compound  case  theory  remark  impurity segregation energy with respect to the substitutional position in bulk Mo (negative = attractive) [eV]
Ar at the Σ3 (111)[1-10] symmetric tilt grain boundary in bcc Mo  substituting for Mo 1.3 Å from the boundary plane, one solute atom per 0.69 nm²  DFT-r2SCAN  this method missed its lab check  -1.91